First-principles data

PdFe2CoNi (P4mm) by r²SCAN => density of states within about 0.4 eV of the Fermi level 0.701 states/eV per atom, spin polarisation near the Fermi level -58.33 %, largest spin moment on one atom 3.223 μB
Hf4RhZn (P4/mmm), titanium at the hafnium position (13-fold site), 1/16 substitution by PET-MAD-S 1.6 (machine-learned potential) => substitution energy 0.13 eV
PbCd5S3Te3 (Cm), neutral sulfur vacancy (site 2 of 3), 36-atom cell, μ_i = μ_i(pure element) by GGA-PBEsol => defect formation energy 2.92 eV
Cu2Ge3O8 (C2/m) by r²SCAN (remark: not the ground state) => mean electron mass 3.82 electron masses
CoNi2Au3Sn6 (C2/m), (100) surface, 12.7 Å film by HSE03 => work function 4.59 eV
TiPdNiAl (F-43m), (110) surface, 8.5 Å film by vdW-DF-cx => density of states within about 0.2 eV of the Fermi level 0.760 states/eV per atom
Hg4Se3Te (Pmn21), neutral selenium antisite on the tellurium site, 32-atom cell, μ_i = μ_i(pure element) by r²SCAN => defect formation energy -0.09 eV
Mg2InBi(001) slab (Pmmn), film thickness 10.5 Å by GGA-PBEsol => surface energy 0.40 J/m²
CaAg2GeSi (I4mm), neutral silicon antisite on the germanium site, 25-atom cell, μ_i = μ_i(pure element) by r2SCAN-L (remark: doubtful: it includes the strain energy of another functional's geometry) => defect formation energy 0.07 eV
La2CoAlO6 (R-3), zinc at the cobalt position, 1/4 substitution by HSE (remark: doubtful: the cells may be in different spin or electronic states, so their differences needn't come from the stated change) => theoretical widest gap near the Fermi level 3.312 eV
BiSbO3 (P21) by HSE (remark: doubtful: it includes the strain energy of another functional's geometry) => energy of mixing from Bi2O3 and Sb2O3 in the P21/c structure -4.648 meV/atom
Pb2CdO2I2, fluorine at the oxygen position in a sheet, 1/10 substitution by r2SCAN+rVV10 => work function 2.84 eV
Ti2Al(10-10) slab (P-62m), film thickness 17.3 Å by PET-OMat-S (machine-learned potential) => surface energy 1.67 J/m²
Ga5Al2As7 (I-4m2), neutral arsenic vacancy (site 1 of 4), 28-atom cell, μ_i = μ_i(pure element) by PET-OMAD-S (machine-learned potential) => defect formation energy 2.61 eV
Sc4CS3 (Cmmm) by LDA (remark: doubtful: it includes the strain energy of another functional's geometry) => energy of formation -1.84 eV per atom
BaCa3Ge2 (Pmc21) by r²SCAN => volume 30.8 Å³ per atom